Q: What does HSE12s give for VRuCo2 in P4/mmm?
A: The N(E) within ~0.2 eV of EF is 0.543 states/eV per atom, the average Fermi velocity is 4.755 10⁵ m/s, the GH is 155.6 GPa, the Young's modulus (Voigt–Reuss–Hill average) is 394.8 GPa, the single-crystal elastic constant C11 is 422.7 GPa and the single-crystal elastic constant C12 is 258.7 GPa.